Computed values

V_O–S complex near the a-SiO2/a-InGaZnO4 interface (1.3 Å into the amorphous InGaZnO4 from interface 1) was studied in HSE06 (remark: one site in one model; the glass itself may hold the carrier; the passivant doesn't stay bonded at the defect; includes a wider rearrangement of the stack; an unsure charge correction; its depth differs with its charge; this method missed its lab check), where its defect level (+6/0) above E_V of a-InGaZnO4 equals 2.05 eV.